r2SCAN+rVV10 with HSE06 band edges gives the cubic AlP(110)/orthorhombic MoO3(100) interface a VBO (AlP − MoO3) of 2.07 eV and a CBO (AlP − MoO3) of 1.14 eV.
r2SCAN with HSE06 band edges gives largely disordered AlMg on amorphous HfSiO4 with 7 O/nm² between them (remark: a learned potential made the glass; doubtful) a p-type Schottky barrier height of 5.038 eV.
r2SCAN+rVV10 with HSE06 band edges predicts that the tetragonal InGaP2(100) [zincblende (110)]/tetragonal AgAlS2(101) interface has a VBO (InGaP2 − AgAlS2) of 0.96 eV and a CBO (InGaP2 − AgAlS2) of -0.45 eV.
HSE06+SOC predicts that the Hg0.125Cd0.875Te/CdTe heterojunction, strained to Cd0.1875Mg0.8125Te (001) has a CBO (CdTe − Hg0.125Cd0.875Te) of 0.186 eV, a VBO (Hg0.125Cd0.875Te − CdTe) of 0.070 eV, a calculated band gap Eg of Hg0.125Cd0.875Te of 1.004 eV and a calculated band gap Eg of CdTe of 1.260 eV.
r2SCAN+rVV10 with HSE06 band edges predicts that Pm-3m LaPd3(110) on R-3c LaAlO3(11-20) (remark: this method failed a lab check: a barrier's change between two metals on one substrate) has an n-type Schottky barrier height of 1.73 eV and a p-type Schottky barrier height of 3.52 eV.
r2SCAN+rVV10 gives orthorhombic Ag2GeS3(100) with a fcc Cu(110) overlayer (remark: this method failed a lab check: work of separation) a work per unit area to separate the interface into two free surfaces of 1.44 J/m2.
HSE06+SOC gives the AlAs0.5P0.25Sb0.25/MgS0.5625Se0.4375 heterojunction, strained to GaAs (110) a VBO (AlAs0.5P0.25Sb0.25 − MgS0.5625Se0.4375) of 2.225 eV, a calculated band gap Eg of AlAs0.5P0.25Sb0.25 of 1.346 eV and a calculated band gap Eg of MgS0.5625Se0.4375 of 3.889 eV.
a dielectric-dependent hybrid+SOC predicts that the KNbO3/YScO3 heterojunction, strained to PrScO3 (001) (remark: this method failed a lab check: barrier for electrons) has a CBO (YScO3 − KNbO3) of 3.288 eV.
r2SCAN with HSE06 band edges predicts that Y2Au on GaAs(110) (remark: this method failed its lab check) has an n-type Schottky barrier height of 0.44 eV and a p-type Schottky barrier height of 0.79 eV.
r2SCAN with hybrid band edges gives an amorphous Ta2O5/Ge7Sn stack (remark: a learned potential made the glass; this method failed its lab check) a CBO (Ta2O5 − Ge7Sn) of 1.907 eV and a VBO (Ge7Sn − Ta2O5) of 3.753 eV.
r2SCAN+rVV10 with HSE06 band edges gives the Pd(100)/1L-ZrS3 contact (remark: the sheet didn't stay whole; this method failed a lab check: a barrier's change between two contacts, against spectra) an n-type Schottky barrier height of 0.521 eV and a p-type Schottky barrier height of 1.503 eV.
r2SCAN+rVV10 gives 1L-HfSe2 with an α-CaF2(111) overlayer (remark: this method missed its lab check) an out-of-plane high-frequency dielectric constant of the film of 2.21.